HISS gives an O vacancy with added NH near the interface of amorphous SiO2 on amorphous InGaZnO4 (model 2) (1.3 Å into the amorphous InGaZnO4 from interface 2) (remark: one site in one model; shallow levels aren't counted; the passivant doesn't stay bonded at the defect; the defect moves or rebonds away from this site; includes a wider rearrangement of the stack; a more oxidized form may be more stable) a lowest-formation-energy charge state with the Fermi level at the valence band edge of amorphous InGaZnO$_{4}$ of 6 e.